Computed values

| compound | symmetry | system | method | remark | result |
|---|---|---|---|---|---|
| [Bi(H₂O)₈]3+ + F- = [BiF(H₂O)₇]2+ + H₂O (aqueous) | - | - | LC-ωPBE-D3(BJ)/SMD//B3LYP-D4 with no outer waters | the same calculation in ωB97M-V/SMD missed its lab check; the method's mean absolute error on like measurements is 8.8 log units | binding constant expressed as log10 K at 25 °C 20.4 |
| Si dangling-bond defect (nearest neighbors: two O, one Si) near the Si₀.₇₅Ge₀.₂₅(110)/SiO₂ interface with the Si₀.₇₅Ge₀.₂₅ epitaxially strained to Si | - | 1.4 Å into the amorphous SiO2 from interface 1, total charge 0, reaction: Si-H + H2O → Si-OH + H2 | RPBE | one path at one site in one model; not checked against measurements | activation energy of the forward reaction 1.66 eV |
| gas-phase reaction SeMe(CF3) → SeMe + CF3 | - | - | a collision-limit estimate on r2SCAN-D4//PBE0-D3(BJ) | not checked against measurements | upper bound on log10(k∞/s⁻¹) at 200 °C -9.6; upper bound on log10(k∞/s⁻¹) at 300 °C -4.7; upper bound on log10(k∞/s⁻¹) at 400 °C -1.3 |
| CaRhIn | Pnma | r2SCAN structure, axes b < a < c | LAK | - | ρ₀λ product along a (constant mean free path approximation) 17.2 ×10⁻¹⁶ Ω m²; (ρ₀λ)_b, constant mean free path 12.3 ×10⁻¹⁶ Ω m²; c-axis ρ₀λ figure of merit in the constant-mean-free-path approximation 16.3 ×10⁻¹⁶ Ω m²; ρ0λ from the directionally averaged conductivity in the constant-mean-free-path approximation 14.9 ×10⁻¹⁶ Ω m² |